Calculated properties

formula, space group, case, theory, remark, result, measured
rock-salt GaTe, Fm-3m, "(001) surface, 11.6 Å film", r2SCAN meta-GGA, -, electron work function 4.55 eV, -
Sn₂BiSbSe₅ (010) surface, "Cm, monoclinic", slab thickness = 11.7 Å, r2SCAN meta-GGA, -, surface energy 0.10 J/m^2, -
WMoRh₂, "Pmm2, orthorhombic", "neutral W on the Rh site (site 2 of 2), simulation box of 32 atoms", r2SCAN meta-GGA, -, average DOS within approximately ±0.4 eV of the Fermi level 0.778 states/eV per atom, -
IrAsTe, P21/c, -, r2SCAN meta-GGA, -, lattice parameter along the a axis 6.435 Å; b 6.203 Å; lattice parameter c 6.415 Å; ρ 10.57 g/cm³; nearest-neighbor distance averaged over all atoms 2.526 Å; angle between the a and c axes of the conventional cell 104.3 deg, "IrAsTe (pyrite type, Pa-3): density = 11.19 g/cm³ (298 K, X-ray density)"
CoPtCuAl₅ (110) surface, "P4mm, tetragonal", slab thickness = 6.0 Å, r²SCAN+rVV10, "doubtful: the run may have ended in a false, metastable or unconverged electronic or spin state", net spin moment 0.12 μB/atom, -
AgCu₃, "R-3m, rhombohedral", -, DFT (PBEsol), -, average DOS within approximately ±0.2 eV of the Fermi level 0.292 states/eV per atom; Voigt–Reuss–Hill shear modulus 45.60 GPa; VRH-averaged elastic modulus E 124.2 GPa; C11 229.2 GPa; C12 120.2 GPa; C13 101.7 GPa, -
MgCd₂STe₂ (11-20) surface, "P3m1, trigonal", slab thickness = 8.8 Å, r²SCAN+D4, -, surface energy 0.36 J/m^2, -
cesium tetrachloromanganate(II), "C2/m, monoclinic", "Cu substitutional on Mn, site fraction 1/4", rSCAN, -, net spin magnetization integrated over the cell 4 μB; maximum local spin moment 4.396 μB, -
Sc₁₉SbGe₁₂, "P312, trigonal", -, HSE12, -, average DOS within approximately ±0.4 eV of the Fermi level 0.379 states/eV per atom, -
La₃Co₂Sn₇, "P2/m, monoclinic", "Pt substitutional on Co, site fraction 1/4", DFT (PBEsol), -, average DOS within approximately ±0.4 eV of the Fermi level 0.592 states/eV per atom, -
PdAuSb₄, "P4/mmm, tetragonal", -, PBEsol+DMFT, -, largest screened d-shell local moment in the paramagnetic phase 0.000 μB; maximum instantaneous local moment of a d shell 0.728 μB; quasiparticle mass enhancement 1/Z 1.005, -
LaY₂Al₉, "C2/m, monoclinic", "neutral vacancy on the Al sublattice (site 3 of 3), simulation box of 36 atoms", MS-B86bl, -, average DOS within approximately ±0.4 eV of the Fermi level 0.481 states/eV per atom, -
BaCa, "R-3m, rhombohedral", "neutral interstitial N atom, simulation box of 32 atoms", HSE06 hybrid DFT, -, average DOS within approximately ±0.4 eV of the Fermi level 1.115 states/eV per atom, -
InSn2Te3, P-3m1, "(11-20) surface, 6.6 Å film", r²SCAN+SOC, -, electron work function 4.47 eV, -
Mo5Si3, C2/c, "Cu substituting for Si (next to 8 Mo and 2 Si), 1 in 12", MACE-MPA-0 (machine-learned potential), -, ΔE_sub 0.90 eV, -
TaCuZn₂ (110) surface, "P4mm, tetragonal", slab thickness = 5.9 Å, vdW-DF-cx, -, surface energy 2.39 J/m^2, -